DFT results

Cl interstitial in low-density amorphous InGaZnO4 (4.75 g/cm³), relative to ½Cl2 with E_F at the conduction band minimum, for a site whose q = -1 configuration is chloride, Cl bridging Zn at 2.60 Å and In at 2.65 Å by r2SCAN (remark: a learned potential made the glass; not checked against measurements; one site in one model) => formation energy (charge -1) -1.51 eV
cyclo-CCH2CH2CHCHCH2CH2CH adsorbed on Ru(0001) by optB88-vdW//rev-vdW-DF2 (remark: the same calculation in rev-vdW-DF2 missed its lab check) => formation energy (against CH4(g) and H2(g)) 6.27 eV
OH adsorbed on Mo(110) precovered with 6.2 O per nm², 1.12 nm² cell by rev-vdW-DF2 (remark: this method missed its lab check on clean surfaces) => formation energy (against H2O(g) and H2(g)) -1.31 eV, change in adsorption energy from the clean surface (positive if weaker) 0.10 eV